Computed values

a single Cu adatom on Mo(110) with Mn in a quarter of its top layer was studied in PBEsol (remark: the added element's arrangement is assumed), where its minimum adatom–Mn distance in the ground-state adsorption geometry equals 2.37 angstrom, its vertical adatom height in the most favourable adsorption site, referenced to the clean surface's outermost atom equals 1.72 angstrom, its q_Bader at the most stable adsorption site equals -0.27 e and its size of the adatom's Hirshfeld spin moment at its lowest-energy binding site equals 0.05 μB.